Calculations on amorphous Hf0.7La0.3O0.74N0.74 with r2SCAN+rVV10 (remark: a learned potential made the glass; this method failed its lab check; its conductivities tend to be low) yield a thermal conductivity (Allen-Feldman, 300 K) of 0.758 W/mK and a Dth at 300 K of 0.338 mm²/s.

Calculations on Si₃₂Ca₉.₆O₂₈N₃₀.₄ glass with r2SCAN+rVV10 (remark: a learned potential made the glass; this method failed its lab check; its conductivities tend to be low) yield a thermal conductivity (Allen-Feldman, 300 K) of 0.981 W/mK and a Dth at 300 K of 0.493 mm²/s.

With r2SCAN+rVV10, we obtain for amorphous Al76Hf12Si12 oxide (remark: a learned potential made the glass; this method failed its lab check; its conductivities tend to be low) a thermal conductivity (Allen-Feldman, 300 K) of 1.21 W/mK and a Dth at 300 K of 0.498 mm²/s.

Calculations on In₁₉.₉W₆Al₅.₃Si₄.₃O₆₄.₅ glass with r2SCAN+rVV10 (remark: a learned potential made the glass; this method failed its lab check; its conductivities tend to be low) yield a thermal conductivity (Allen-Feldman, 300 K) of 0.618 W/mK and a Dth at 300 K of 0.272 mm²/s.

With r2SCAN+rVV10, we obtain for In/W-doped SnO₂ glass (12 cation % In and 8 cation % W) (remark: a learned potential made the glass; this method failed its lab check; its conductivities tend to be low) a thermal conductivity (Allen-Feldman, 300 K) of 0.772 W/mK and a Dth at 300 K of 0.319 mm²/s.

With r2SCAN+rVV10, we obtain for La₂₀.₃Nb₁₄.₁O₆₅.₆ glass (remark: a learned potential made the glass; this method failed its lab check; its conductivities tend to be low) a thermal conductivity (Allen-Feldman, 300 K) of 0.692 W/mK and a Dth at 300 K of 0.322 mm²/s.

With r2SCAN+rVV10, we obtain for Si₃₀.₄Ca₇.₂Y₄.₆O₂₃.₇N₃₄.₁ glass (remark: a learned potential made the glass; this method failed its lab check; its conductivities tend to be low) a thermal conductivity (Allen-Feldman, 300 K) of 0.966 W/mK and a Dth at 300 K of 0.473 mm²/s.

With r2SCAN+rVV10, we obtain for amorphous Al2O3-SiO2-P2O5 (41.3 mol% SiO2 and 15.1 mol% P2O5, balance Al2O3) (remark: a learned potential made the glass; this method failed its lab check; its conductivities tend to be low) a thermal conductivity (Allen-Feldman, 300 K) of 0.990 W/mK and a Dth at 300 K of 0.487 mm²/s.

Calculations on SiB₁.₁₂₅C₉.₇₅N₀.₆₂₅ glass (ρ = 3.133 g/cm³) with r2SCAN+rVV10 (remark: a learned potential made the glass; the glass is under strong stress; this method failed its lab check; its conductivities tend to be low) yield a thermal conductivity (Allen-Feldman, 300 K) of 1.83 W/mK and a Dth at 300 K of 0.839 mm²/s.

With r2SCAN+rVV10, we obtain for C:H glass (30 at.% H, ρ = 1.951 g/cm³) (remark: a learned potential made the glass; this method failed its lab check; its conductivities tend to be low) a thermal conductivity (Allen-Feldman, 300 K) of 1.32 W/mK and a Dth at 300 K of 0.743 mm²/s.

With r2SCAN+rVV10, we obtain for germanium-tellurium-selenium glass (5 at.% Ge, 79 at.% Te and 16 at.% Se) (remark: a learned potential made the glass; this method failed its lab check; its conductivities tend to be low) a thermal conductivity (Allen-Feldman, 300 K) of 0.134 W/mK and a Dth at 300 K of 0.118 mm²/s.

With r2SCAN+rVV10, we obtain for gallium-germanium-selenium glass (10 at.% Ga, 25 at.% Ge and 65 at.% Se) (remark: a learned potential made the glass; this method failed its lab check; its conductivities tend to be low) a thermal conductivity (Allen-Feldman, 300 K) of 0.160 W/mK and a Dth at 300 K of 0.121 mm²/s.

Calculations on Zr-doped La₂O₃ glass (18 cation % Zr) with r2SCAN+rVV10 (remark: a learned potential made the glass; this method failed its lab check; its conductivities tend to be low) yield a thermal conductivity (Allen-Feldman, 300 K) of 0.756 W/mK and a Dth at 300 K of 0.351 mm²/s.

Calculations on (La₀.₆Ga₀.₄)₂O₃ glass with r2SCAN+rVV10 (remark: a learned potential made the glass; this method failed its lab check; its conductivities tend to be low) yield a thermal conductivity (Allen-Feldman, 300 K) of 0.697 W/mK and a Dth at 300 K of 0.316 mm²/s.

Calculations on amorphous Hf49Al40Zn11 oxide with r2SCAN+rVV10 (remark: a learned potential made the glass; this method failed its lab check; its conductivities tend to be low) yield a thermal conductivity (Allen-Feldman, 300 K) of 0.857 W/mK and a Dth at 300 K of 0.333 mm²/s.

Calculations on amorphous Si89N11 at 2.247 g/cm³ with r2SCAN+rVV10 (remark: a learned potential made the glass; this method failed its lab check; its conductivities tend to be low) yield a thermal conductivity (Allen-Feldman, 300 K) of 0.733 W/mK and a Dth at 300 K of 0.445 mm²/s.